Within DFT (LDA), monoclinic Tl3InTe2 [Cm] (remark: doubtful: it includes the strain energy of another functional's geometry) is found to have a mixing energy relative to In2Te and Tl2Te in the P63/mmc structure of 2.039 meV atom⁻¹.